## trigonal Cd$_2$MgS$_3$ (P3m1), +3.6% biaxial strain in the (0001) plane
GLLB-SC results
mean electron mass: 0.21 m_e

## S$_3$SeSn$_2$, two-dimensional (2D) nanosheet
DFT-PBEsol results
remark: doubtful
mean electron mass: 0.35 m_e

## Pb3HfSn2O9 (Cmmm)
DFT-PBEsol results
remark: doubtful
mean electron mass: 0.30 m_e

## tetragonal O$_8$SiTiZr$_2$ (P$\bar{4}$m2)
DFT-PBE results
mean electron mass: 0.45 m_e

## tetragonal BaO$_6$PbZr$_2$ (P4/mmm), +1% biaxial strain in the (001) plane, other dimensions held
DFT (LDA) results
remark: doubtful
mean electron mass: 0.50 m_e

## Al8P7As (R3m)
DFT-PBE results
mean electron mass: 0.33 m_e

## Li5NbO5 (C2/m)
DFT-PBE results
remark: doubtful
mean electron mass: 1.02 m_e

## tetragonal GaNaS$_2$ (I4/mcm)
DFT-PBEsol results
mean electron mass: 0.43 m_e

## monoclinic Mo$_4$SSe$_7$ (Pm), +3% biaxial strain in the (001) plane, other dimensions held
PBE+D3(BJ) results
mean electron mass: 0.69 m_e

## tetragonal lithium calcium silicate (Li$_2$CaSiO$_4$) (I$\bar{4}$2m), at 7.5 GPa
SCAN results
mean electron mass: 0.52 m_e

## rhombohedral BiO$_6$Pb$_2$Ta (R$\bar{3}$), +1% uniaxial strain along [11-20]
DFT-PBE results
mean electron mass: 0.65 m_e

## triclinic As$_5$O$_{12}$P$_3$ (P1)
r2SCAN+D3(BJ) results
mean electron mass: 1.12 m_e

## rhombohedral CdMg$_4$Se$_5$ (R3m)
PBE+D3(BJ) results
mean electron mass: 0.17 m_e

## monoclinic HfO$_8$Ti$_2$Zr (C2/m), +0.5% biaxial strain in the (100) plane
DFT-PBEsol results
remark: doubtful
mean electron mass: 0.94 m_e

## rutile titanium dioxide (P4$_2$/mnm), -0.8% uniaxial strain along [001]
GFN1-xTB (tight binding) results
mean electron mass: 1.14 m_e
experimental value: unstrained TiO2 (anatase, I41/amd): electron mass 1 m_e (approximate)

## rhombohedral HfMoNa$_2$O$_6$ (R3)
DFT-PBEsol results
remark: doubtful
mean electron mass: 0.59 m_e

## rhombohedral BrCl$_4$Na$_5$ (R$\bar{3}$m), -2.4% biaxial strain in the (0001) plane
DFT-PBEsol results
mean electron mass: 0.37 m_e

## trigonal magnesium germanium nitride (MgGeN$_2$) (P3m1)
r2SCAN+D3(BJ) results
mean electron mass: 0.17 m_e

## chalcopyrite zinc germanium phosphide (I$\bar{4}$2d)
AM05 results
mean electron mass: 0.35 m_e

## Sn3Ge2SiN8 (Pm), -0.75% uniaxial strain along [100]
DFT-PBE results
mean electron mass: 0.19 m_e

## HfZrO4 (Pc), -0.5% uniaxial strain along [001]
DFT-PBE results
remark: doubtful: differences from other cells or methods may come from unequal k-meshes, smearings or other settings
mean electron mass: 1.98 m_e

## orthorhombic GeO$_8$Zr$_3$ (Pmm2)
DFT-PBE results
mean electron mass: 0.50 m_e

## NiHfO3 (R-3)
DFT-PBE results
mean electron mass: 2.38 m_e

## cubic GaIr$_4$LiO$_8$ (F$\bar{4}$3m)
DFT-PBE results
remark: doubtful: the gap is so narrow that the bands may be inverted
mean electron mass: 0.30 m_e